{"formula": "ScZn3AlO6", "sg": "R3m", "case": "-1.5% biaxial strain in the (11-20) plane", "xc": "GGA-PBEsol", "energy relative to the unstrained cell [meV/atom]": 4.504, "mean in-plane stress, positive in tension [GPa]": -3.855}
{"formula": "Rb4HfSe4", "sg": "I-42m", "case": "+1.5% biaxial strain in the (001) plane", "xc": "GGA-PBEsol", "energy relative to the unstrained cell [meV/atom]": 1.174, "mean in-plane stress, positive in tension [GPa]": 0.365}
{"formula": "AgSbGa2S5", "case": "two-dimensional crystal, +1% biaxial strain in its plane", "xc": "r²SCAN", "energy relative to the unstrained cell [meV/atom]": 1.059, "mean in-plane stress, positive in tension [N/m]": 1.439}
{"formula": "WCo7", "sg": "Fm-3m", "case": "-1% biaxial strain in the (001) plane", "xc": "EAM (force field)", "energy relative to the unstrained cell [meV/atom]": 0.588, "mean in-plane stress, positive in tension [GPa]": -0.880}
{"formula": "WMo2S6", "case": "two-dimensional crystal, +1.5% biaxial strain in its plane", "xc": "Stillinger-Weber (force field)", "energy relative to the unstrained cell [meV/atom]": 5.183, "mean in-plane stress, positive in tension [N/m]": 1.928}
{"formula": "gamma′-Co4N", "case": "+2.25% biaxial strain in the (001) plane", "xc": "SevenNet-l3i5 (machine-learned potential)", "energy relative to the unstrained cell [meV/atom]": 7.317, "mean in-plane stress, positive in tension [GPa]": 5.295}
{"formula": "Ni5GeSi", "sg": "P4/mmm", "case": "+2% biaxial strain in the (110) plane", "xc": "PET-OMat-S (machine-learned potential)", "energy relative to the unstrained cell [meV/atom]": 8.659, "mean in-plane stress, positive in tension [GPa]": 5.801}
{"formula": "Pt10CdIn", "sg": "Cmmm", "case": "-0.8% biaxial strain in the (001) plane", "xc": "PET-MAD-S 1.6 (machine-learned potential)", "energy relative to the unstrained cell [meV/atom]": 1.166, "mean in-plane stress, positive in tension [GPa]": -1.498}
{"formula": "MoCo4Al5", "sg": "P4/mmm", "case": "-3% biaxial strain in the (100) plane, other dimensions held", "xc": "MACE-MPA-0 (machine-learned potential)", "energy relative to the unstrained cell [meV/atom]": 28.62, "mean in-plane stress, positive in tension [GPa]": -13.66}
{"formula": "MgBe2Zn2S5", "sg": "R3m", "case": "-1% biaxial strain in the (10-10) plane", "xc": "SevenNet-l3i5 (machine-learned potential)", "energy relative to the unstrained cell [meV/atom]": 1.586, "mean in-plane stress, positive in tension [GPa]": -1.390}
{"formula": "RuAl2", "sg": "I4/mmm", "case": "+2% uniaxial strain along [110], other dimensions held", "xc": "r²SCAN", "energy relative to the unstrained cell [meV/atom]": 5.846, "uniaxial stress, positive in tension [GPa]": 6.801}
{"formula": "InGaMgO4", "sg": "R3m", "case": "+1.6% biaxial strain in the (0001) plane, other dimensions held", "xc": "PET-OMAD-S+D3(BJ) (machine-learned potential)", "energy relative to the unstrained cell [meV/atom]": 6.640, "mean in-plane stress, positive in tension [GPa]": 5.608}
{"formula": "Pt3Ir2Co5", "sg": "P3m1", "case": "+2.25% biaxial strain in the (0001) plane", "xc": "PET-OMat-S (machine-learned potential)", "energy relative to the unstrained cell [meV/atom]": 17.12, "mean in-plane stress, positive in tension [GPa]": 8.621}
{"formula": "Co3CuNi4", "sg": "Cm", "case": "-1.5% biaxial strain in the (001) plane", "xc": "EAM (force field)", "energy relative to the unstrained cell [meV/atom]": 5.428, "mean in-plane stress, positive in tension [GPa]": -5.342}
{"formula": "Ag5PO4F2", "sg": "Amm2", "case": "-1.5% uniaxial strain along [100]", "xc": "SevenNet-l3i5+D3(BJ) (machine-learned potential)", "energy relative to the unstrained cell [meV/atom]": 0.535, "uniaxial stress, positive in tension [GPa]": -0.846}
{"formula": "NbCo2NiSi5", "sg": "P3m1", "case": "+1.5% uniaxial strain along [1-100], other dimensions held", "xc": "GFN1-xTB (tight binding)", "energy relative to the unstrained cell [meV/atom]": 2.031, "uniaxial stress, positive in tension [GPa]": 2.761}